Calculated properties

- Ru(0001) with a terrace Cl density of 4.0 per nm², etch step *RuCl3 + *Cl → RuCl4(g) (the Ru is an adatom, and takes Cl from the terrace), A = 1.01 nm² per surface cell: r2SCAN+rVV10 (remark: not checked against measurements) ΔE to the adsorbed final state, prior to desorption -0.26 eV, reaction energy, final state the adsorbed product in its most stable form found -0.34 eV
- Mo(110) (clean surface), reaction [C5H14NSi]* + GaCl3 → Cl* + [C5H14NSi]GaCl2* at a full inhibitor layer of (dimethylamino)trimethylsilane (bound by SiMe3(NMe2) → SiC5H14N* + ½ H2; 2.0 per nm²), slab cell with a surface area of 1.54 nm²: rev-vdW-DF2//r2SCAN+rVV10 (remark: not checked against measurements; other bonds change too) ΔE$_{r}$ for forming the adsorbed products from the non-interacting reactants -3.98 eV